- alpha-tin (Fd-3m, no. 227), (111) face, H-capped slab of thickness 7.6 Å: r²SCAN+rVV10 IP 4.82 eV
- triclinic Al3In2GaN6 (P1, no. 1): GGA-PBE E_f -0.71 eV per atom
- cubic perovskite barium stannate, vanadium-for-Sn substitution, 1 of 8 replaced: GGA-PBE ΔE_sub -1.90 eV
- tetragonal SrHfSb2Te2 (P4mm, no. 99), Sn-for-Sb substitution (SnSb), 1 of 8 replaced: r²SCAN+rVV10 (remark: doubtful: it includes the strain energy of another functional's geometry) ΔE_sub 0.38 eV
- tetragonal zirconium silicon sulfide (ZrSiS) (P4/nmm, no. 129), Cl-for-S substitution (ClS), 1 of 8 replaced: MACE-MPA-0 (machine-learned potential) ΔE_sub 0.95 eV
- MgCu2-type ZrW2, neutral Zr on the W site (ZrW), supercell of 24 atoms, under tungsten-rich conditions: r²SCAN formation energy 1.59 eV
- rhombohedral Ge2SiN4 (R3m, no. 160), C-for-N substitution (CN) (site 4 of 4), dopant: C, 12.5%: MS2 (remark: doubtful) total spin magnetic moment of the cell 1 μB, largest atomic spin magnetic moment 0.289 μB
- monoclinic Ga3PAsSb (Cm, no. 8), (010) face, film thickness 4.1 Å: r²SCAN+D3(BJ) EA 3.74 eV